DFT results

- Zn$_4$Ta$_2$O$_9$ (Pbcn, orthorhombic): r²SCAN shifted to the HSE06 gap long-wavelength limit of the optical refractive index n$_∞$ 2.04, high-frequency relative permittivity 4.16, refractive index n (λ = 589 nm) 2.08, static electronic birefringence 0.058, birefringence Δn at 589 nm 0.063, reciprocal dispersive power 38
- Ti$_3$CoNi$_2$ (P-3m1, trigonal): r2SCAN J$_s$ 0.19 T, DOS spin polarization at E$_F$ 28 %
- Sc6Ni5Pd (Cmmm): r2SCAN lightness (L*) 65, a* (CIELAB colour) 7, colour coordinate b* -1, colour coordinate C* (CIELAB) 7
- ordered Mg$_{2.5}$Zn$_{0.5}$In$_4$ (I-4, tetragonal): r2SCAN ω$_p$ 5.44 eV, rms electron group velocity at E$_F$ 8.13 ×10⁵ m/s, bulk resistivity × electron mean free path 14.7 ×10⁻¹⁶ Ω m², min. plasma freq. 4.29 eV, maximum plasma frequency 5.93 eV, ρ × λ (best axis) 12.6 ×10⁻¹⁶ Ω m²
- La$_2$MgP$_2$ (P4/mbm, tetragonal): r2SCAN ε′(633 nm) 8.0, imaginary dielectric function ε$_2$(633 nm) 19
- CaNi9Si2 (I41/amd): r2SCAN mean Ca Bader volume 12.1 Å^3, mean Ni Bader volume 12.2 Å^3, mean Si Bader volume 11.0 Å^3
- Ba$_2$GdTaO$_6$ (C2/m, monoclinic): r2SCAN m$_e$* along b 0.47 mₑ, effective mass m$_n$* for electrons 2° away from the c axis 0.53 mₑ, electron eff. mass (2° off the (100) normal) 2.7 mₑ
- Ga$_2$S$_3$ (C2/m, monoclinic): r²SCAN+rVV10 E$_{hull}$ 53 meV atom⁻¹, cohesion energy 3.82 eV per atom, density 3.48 g/cm³; vs expt.: Ga2S3 (Cc): cohesive energy 3.92 eV per atom (heats of formation), density 3.7 g/cm³
- Mn$_2$Ti$_3$Sn(PO$_4$)$_6$ (R3, rhombohedral): HSE06 computed E$_g$ 1.58 eV
- Y$_2$Ir$_3$Ga (P6$_3$/mmc, hexagonal): r2SCAN single-crystal elastic constant C11 306 GPa, single-crystal elastic constant C12 109 GPa, single-crystal elastic constant C13 116 GPa, single-crystal elastic constant C33 288 GPa, single-crystal elastic constant C44 47.7 GPa
- K3Bi3ZrS8 (R-3m): r²SCAN + spin-orbit coupling magnitude of the valence-band spin splitting 0.00 meV, coefficient α of the SOC-induced valence-band spin splitting 0.00 eV Å, conduction-band spin splitting 0.00 meV, spin-splitting coefficient α for conduction electrons 0.00 eV Å
- KBi$_2$CuS$_4$ (Cmc2$_1$, orthorhombic): r2SCAN conduction-band effective mass 0.35 mₑ
- HfV$_2$Ga$_4$ (I4/mmm, tetragonal): r2SCAN net spin moment 0.00 μB/atom
- NiCu$_6$Au (P4/mmm, tetragonal): r2SCAN incompressibility 170 GPa
- NaAgFeCl$_4$ (I2$_1$2$_1$2$_1$, orthorhombic): r²SCAN+U atomic volume 23.6 Å³/atom
- Rb$_5$Pu$_2$F$_{12}$ (C2/m, monoclinic): r²SCAN+U atomic volume 19.9 Å³/atom
- VW (P2$_1$/m, monoclinic): r2SCAN bulk resistivity times mean free path along the axis where the product is largest 7.72 ×10⁻¹⁶ Ω m²
- PdAs$_2$O$_6$ (P-31m, trigonal): r2SCAN valence-band separation E$_{v1}$ − E$_{v2}$ within the VBM spin channel 0.00 eV
- KAgZnBr$_4$ (P2$_1$/m, monoclinic): r²SCAN+rVV10 m*$_h$,b 0.79 mₑ, c-axis hole effective mass 27 mₑ
- C9H10N6O9Zn (P-1): r²SCAN+rVV10 formation energy from the elements -0.37 eV per atom
- BaCu$_2$Sb$_3$ (I4/mmm, tetragonal): r²SCAN+rVV10 Sb 5p electron count per atom (filled states) 3.8, normalized first moment of the occupied Sb 5p projected density of states about E$_F$ -3.24 eV
- LaMg2Al9 (R-3m): r2SCAN ω$_p$ 5.63 eV, rms electron group velocity at E$_F$ 7.28 ×10⁵ m/s, bulk resistivity × electron mean free path 12.4 ×10⁻¹⁶ Ω m², min. plasma freq. 5.62 eV, maximum plasma frequency 5.65 eV, ρ × λ (best axis) 12.1 ×10⁻¹⁶ Ω m²
- La$_2$Pt$_3$Zn$_5$ (Ibam, orthorhombic): r2SCAN volume-specific absorption cross-section σ$_{abs}$/V of a small sphere in H₂O (400–700 nm) 22 μm²/μm³, volume-specific absorption cross-section σ$_{abs}$/V of a small sphere in H₂O (700–1350 nm) 4.8 μm²/μm³
- Y2CuGa5 (I4mm): r2SCAN imaginary part of the interband dielectric function at 3 eV 13, imaginary part of the interband dielectric function at 5 eV 7.4